Simulation summary

Formula	Symmetry	System	Theory	Remark	Maximum zone-center phonon frequency (no LO-TO splitting) [cm-1]
Nb-Rh-Cu compound NbRhCu₄	F-43m	P = 3 GPa	PET-MAD-S 1.6 (machine-learned potential)	without LO-TO splitting	402
Na₃TeF	Pm-3m	ε_biax = -0.8% in the (001) plane	DFT-PBEsol	without LO-TO splitting	263
ZrSn3S7Se	P3m1	-	HSE06+D3(BJ)	without LO-TO splitting	373
ordered In₀.₈Al₀.₂P₀.₈As₀.₂	I-4m2	P = 1 GPa	DFT-PBEsol	without LO-TO splitting	404